DFT results

Calculations on the reaction MoOF3* + H2 → MoHOF2* + HF on methylated amorphous SiO2 (a model of SiOCH), with 2.8 Si-CH3 and 1.4 OH per nm², carrying the product of O-H* + MoOF4 → O-MoOF3* + HF (1.45 nm² cell, gas at 10 Pa) with transition-state theory on r²SCAN+rVV10 (remark: not checked against measurements; one patch of a glass that a learned potential made; the reference surface relaxed to a lower form; the slab may have a lower form) yield a log10 k in s⁻¹ for the product desorption step at 250 °C of 10.0 and a log10 of the reactive sticking coefficient at 250 °C of -16.8. Calculations on the reaction C5H7O2* + H2 → Hacac + H* at a full inhibitor layer of acetylacetone (enol) (bound by Hacac + OH* → C5H7O2* + H2O; 3.1 per nm²) on a-Ta2O5 (4.7 OH/nm²) (surface cell area 1.27 nm², p = 10 Pa) with transition-state theory on r²SCAN+rVV10 (remark: this method missed its lab check on layers' densities and losses; one patch of a glass that a learned potential made; the slab has a lower form) yield a log10 k in s⁻¹ for the product desorption step at 250 °C of 8.5 and a log10 of the reactive sticking coefficient at 250 °C of -17.5. Calculations on the reaction Ru(dmbd)(CO)3 → Ru(dmbd)(CO)2* + CO (Ru(dmbd)(CO)3 = tricarbonyl(2,3-dimethylbutadiene)ruthenium) on a-Al2O3 (7.2 OH/nm²) (surface cell area 1.11 nm², p = 10 Pa) with transition-state theory on optB88-vdW//r²SCAN+rVV10 (remark: not checked against measurements; one patch of a glass that a learned potential made; the slab has a lower form) yield a log10 k in s⁻¹ for the product desorption step at 250 °C of 12.8. With transition-state theory on optB88-vdW//r²SCAN+rVV10, we obtain for the reaction O-H* + Ru(EtCp)2 → O-Ru(EtCp)* + EtCpH (Ru(EtCp)2 = bis(ethylcyclopentadienyl)ruthenium) at a full inhibitor layer of aniline (bound by aniline + OH* → C6H6N* + H2O; 2.3 per nm²), less one molecule per cell, on hydroxylated monoclinic ZrO2(-111), with 4.5 bridging OH per nm² (1.33 nm² cell, gas at 10 Pa) (remark: not checked against measurements; the separated products may be too high; with estimated vibrations) a log10 k in s⁻¹ for the product desorption step at 250 °C of 12.3.